Computed values

- VZrSb in I4/mmm, tetragonal, (100) surface, 8.0 Å film: BLYP near-Fermi-level density of states (DOS, window half-width ≈ 0.2 eV) 0.803 states/eV per atom
- CuCo₂Nb in Fm-3m, cubic, (110) surface, 4.1 Å film: HSE06 hybrid DFT near-Fermi-level density of states (DOS, window half-width ≈ 0.2 eV) 0.622 states/eV per atom
- GaZnTi in P-6m2, hexagonal, (11-20) surface, 16.7 Å film: HSEsol near-Fermi-level density of states (DOS, window half-width ≈ 0.2 eV) 0.359 states/eV per atom
- BaSi₂ in P6/mmm, hexagonal, (10-11) surface, 14.5 Å film: r2SCAN+SOC near-Fermi-level density of states (DOS, window half-width ≈ 0.2 eV) 0.376 states/eV per atom
- InSc₂Mg in Pmmm, orthorhombic, (110) surface, 7.7 Å film: r2SCAN meta-GGA near-Fermi-level density of states (DOS, window half-width ≈ 0.2 eV) 1.197 states/eV per atom
- Ga₂Pd₆Sc in C2/m, monoclinic, (010) surface, 4.5 Å film: GGA-PBEsol near-Fermi-level density of states (DOS, window half-width ≈ 0.2 eV) 0.343 states/eV per atom
- Ag₅Pd₄ in I4/mmm, tetragonal, (001) surface, 4.0 Å film: r2SCAN+D3(BJ) (remark: doubtful) near-Fermi-level density of states (DOS, window half-width ≈ 0.2 eV) 0.517 states/eV per atom
- TiAl5 in C2/m: HSE06 hybrid DFT near-Fermi-level density of states (DOS, window half-width ≈ 0.2 eV) 0.511 states/eV per atom
- IrTa in P4/mmm, tetragonal, (110) surface, 10.1 Å film: r2SCAN meta-GGA near-Fermi-level density of states (DOS, window half-width ≈ 0.2 eV) 1.006 states/eV per atom
- In₄PdIrBa₂ in Amm2, orthorhombic, (010) surface, 11.3 Å film: SCAN+rVV10 near-Fermi-level density of states (DOS, window half-width ≈ 0.2 eV) 0.580 states/eV per atom
- BiIn₂Te in Cmcm, orthorhombic: r2SCAN+SOC near-Fermi-level density of states (DOS, window half-width ≈ 0.2 eV) 0.304 states/eV per atom
- IrMnCaGe₂ in I-4m2, tetragonal, (100) surface, 4.0 Å film: GGA-PBEsol near-Fermi-level density of states (DOS, window half-width ≈ 0.2 eV) 0.651 states/eV per atom, spin polarization near the Fermi level -10.97 %, maximum site-projected spin moment 3.515 μ_B
- RuMnNbTi in P4mm, tetragonal, (110) surface, 15.0 Å film: r2SCAN meta-GGA near-Fermi-level density of states (DOS, window half-width ≈ 0.2 eV) 0.502 states/eV per atom
- PdCo₂Ti₂ in P4/mbm, tetragonal, (100) surface, 10.1 Å film: BEEF-vdW near-Fermi-level density of states (DOS, window half-width ≈ 0.2 eV) 1.036 states/eV per atom
- PtPdCaGe₂ in I-4m2, tetragonal, (100) surface, 8.6 Å film: r2SCAN+SOC near-Fermi-level density of states (DOS, window half-width ≈ 0.2 eV) 0.480 states/eV per atom
- RhSr₆Sb₂ in P-62m, hexagonal, (10-10) surface, 22.5 Å film: MS-B86bl near-Fermi-level density of states (DOS, window half-width ≈ 0.2 eV) 0.617 states/eV per atom
- Ga₂Zr₂Hf in P4/mbm, tetragonal: GGA-PBEsol near-Fermi-level density of states (DOS, window half-width ≈ 0.2 eV) 1.084 states/eV per atom
- TiTaWAl, (110) film, about 12 Å thick, with Ag for the outermost Al: SOGGA near-Fermi-level density of states (DOS, window half-width ≈ 0.2 eV) 0.730 states/eV per atom
- Pt₂YLa in Amm2, orthorhombic, (010) surface, 5.7 Å film: HSE06 hybrid DFT near-Fermi-level density of states (DOS, window half-width ≈ 0.2 eV) 0.640 states/eV per atom
- H₂V₂O₅ in C2/m, monoclinic: r2SCAN meta-GGA near-Fermi-level density of states (DOS, window half-width ≈ 0.2 eV) 0.202 states/eV per atom, spin polarization near the Fermi level 100 %, maximum site-projected spin moment 0.870 μ_B
- Rh₂Ta in Pnma, orthorhombic, (001) surface, 4.1 Å film: r2SCAN meta-GGA near-Fermi-level density of states (DOS, window half-width ≈ 0.2 eV) 0.630 states/eV per atom
- Hf2TaS3Se3 in R3, sheet, 1 layer: DFT-LDA near-Fermi-level density of states (DOS, window half-width ≈ 0.2 eV) 0.446 states/eV per atom
- Ti5Au2Al in I4/mmm: optB88-vdW near-Fermi-level density of states (DOS, window half-width ≈ 0.2 eV) 0.938 states/eV per atom
- InNiNb₄C₂ in P-6m2, hexagonal: HISS near-Fermi-level density of states (DOS, window half-width ≈ 0.2 eV) 0.309 states/eV per atom